First-principles data

Calculations on Zn₂IrTi (space group Pmmn) with DFT (r2SCAN) (remark: metallic, and in good metals electrons carry most of the heat) yield a bulk over shear modulus of 2.48, a longitudinal sound speed of 4.88 km/s, a transverse sound speed of 2.50 km/s, a mean sound speed of 2.80 km/s, a Debye temperature of 344 K and a minimum lattice thermal conductivity of 0.94 W/(m K).

Calculations on HfNi4B4 (space group P42/nmc) with DFT (r2SCAN) yield a mean interband ε2 from 800 to 2500 nm of 33.

Calculations on RhRuNiTa (space group Pmmm) with DFT (r2SCAN) yield an interband ε2 (0.5 eV) of 44, an interband ε2 (0.75 eV) of 38, an interband ε2 (1 eV) of 40, an interband ε2 (1.25 eV) of 34, an interband ε2 (1.5 eV) of 35 and an interband ε2 (2 eV) of 39.

Calculations on La3Ni2In7 (space group Cmmm) with DFT (r2SCAN) yield a width of hyperbolic range of 0.00 eV and a mean interband ε2 from 800 to 2500 nm of 40.

Calculations on TaMnS₄ (space group P2/m) with r2SCAN+rVV10 (remark: metallic, and in good metals electrons carry most of the heat) yield a bulk over shear modulus of 1.83, a longitudinal sound speed of 3.51 km/s, a transverse sound speed of 1.97 km/s, a mean sound speed of 2.20 km/s, a Debye temperature of 241 K and a minimum lattice thermal conductivity of 0.56 W/(m K).

Calculations on AuIr₂Ti₃ (space group P4/mmm) with DFT (r2SCAN) yield a mean Bader basin volume (Ti) of 9.7 Å³, a mean Bader basin volume (Ir) of 21.0 Å³ and a mean Bader basin volume (Au) of 22.6 Å³.

Calculations on PdAgAu (space group C2) with DFT (r2SCAN) yield an elastic constant (C46) of -16.4 GPa.

With r2SCAN+rVV10, we obtain for C₆H₇ClCoN₂O₃ (space group P2₁/c) a mean Bader basin volume (Co) of 9.4 Å³, a mean Bader basin volume (C) of 8.3 Å³, a mean Bader basin volume (O) of 14.9 Å³, a mean Bader basin volume (N) of 12.5 Å³, a mean Bader basin volume (H) of 5.5 Å³ and a mean Bader basin volume (Cl) of 32.7 Å³.

Calculations on Al₃Rb₂CsF₁₂ (space group R-3m) with DFT (r2SCAN) yield a hole mass (in the ab plane) of 7.0 m_e and a hole mass (along c) of 11 m_e.

With DFT (r2SCAN), we obtain for Pd₃Mg (space group Fm-3m) a unscreened plasma energy of free electrons of 2.73 eV, a lowest plasmon of 6.90 eV, a plasmonic quality −ε1/ε2 at 633 nm of 0.31, a sunlight absorbed by an opaque piece of 39 %, a daylight through a 10 nm film of 23 % and a mean interband ε2 from 800 to 2500 nm of 39.

Calculations on CuPaGe (space group P-6m2) with DFT (r2SCAN) yield a field gradient Vzz (Cu) of -0.34 ×10²¹ V/m², a field gradient's asymmetry (Cu) of 0.00, a quadrupole coupling size (Cu) of 1.80 MHz, a highest NQR line (Cu) of 0.898 MHz, a field gradient Vzz (Ge) of -1.70 ×10²¹ V/m² and a field gradient's asymmetry (Ge) of 0.00.

Calculations on C14H17BrN2 (space group P21) with r2SCAN+rVV10 yield a field gradient Vzz (Br) of 5.76 ×10²¹ V/m², a field gradient's asymmetry (Br) of 0.19, a quadrupole coupling size (Br) of 43.0 MHz and a highest NQR line (Br) of 21.6 MHz.

With DFT (r2SCAN), we obtain for KYF₄ (potassium yttrium tetrafluoride) (space group P3₁) a mean Bader basin volume (K) of 19.3 Å³, a mean Bader basin volume (Y) of 12.1 Å³ and a mean Bader basin volume (F) of 16.3 Å³.

With DFT (r2SCAN), we obtain for CrAgO₄ (space group P2₁/c) a formation energy of -1.21 eV/atom.

Calculations on Cr₂USi₂ (space group I4/mmm) with DFT (r2SCAN) yield a sizes of spin moments (with spin-orbit coupling, U) of 2.04 μB, a sizes of spin moments (with spin-orbit coupling, Cr) of 2.78 μB and a net spin moment (with spin-orbit coupling) of 2.24 μB per formula unit.

With r2SCAN+rVV10, we obtain for AlRbBr₄ (space group Pnma) a distance to the next valence band of 0.00 eV.

With DFT (r2SCAN), we obtain for ZnRb₃B₅O₁₀ (space group P2₁/c) a field gradient Vzz (Zn) of 2.61 ×10²¹ V/m², a field gradient's asymmetry (Zn) of 1, a quadrupole coupling size (Zn) of 7.71 MHz and a highest NQR line (Zn) of 2.04 MHz.

With hybrid DFT (HSE06), we obtain for UEuLiF₈ (space group I-4) a theoretical least direct gap of 1.00 eV.

With DFT (r2SCAN), we obtain for Na₂Si₃O₇·H₂O (space group P2₁/c) an electrons per atom (filled shells, H 1s) of 0.4, a band centre from the valence band top (filled shells, H 1s) of -6.11 eV, an electrons per atom (filled shells, Si 3p) of 0.9, a band centre from the valence band top (filled shells, Si 3p) of -4.59 eV, an electrons per atom (filled shells, O 2p) of 5.2 and a band centre from the valence band top (filled shells, O 2p) of -2.71 eV.

With DFT (r2SCAN), we obtain for Y6C3Te2 (space group C2/m) a formation energy of -0.92 eV/atom.

With DFT (r2SCAN), we obtain for Y4AlSi4 (space group C2/m) (remark: metallic, and in good metals electrons carry most of the heat) a bulk over shear modulus of 1.42, a longitudinal sound speed of 6.40 km/s, a transverse sound speed of 3.86 km/s, a mean sound speed of 4.27 km/s, a Debye temperature of 461 K and a minimum lattice thermal conductivity of 1.0 W/(m K).

With r2SCAN+rVV10, we obtain for SrAg₂Rb₂Cl₆ (space group C2/m) an energy above hull of 76 meV/atom, a cohesive energy of 3.43 eV/atom and a density of 3.40 g/cm³.

Calculations on Al₃Cu₂PtZr₃ (space group P-62m) with DFT (r2SCAN) (remark: metallic, and in good metals electrons carry most of the heat) yield an electronic thermal conductivity by Wiedemann Franz at 300 K of 15 W/(m K), a bulk over shear modulus of 1.76, a longitudinal sound speed of 5.82 km/s, a transverse sound speed of 3.31 km/s, a mean sound speed of 3.68 km/s, a Debye temperature of 427 K and a minimum lattice thermal conductivity of 1.1 W/(m K).

With DFT (r2SCAN), we obtain for Ir₆MoTi₅ (space group Immm) a formation energy of -0.89 eV/atom.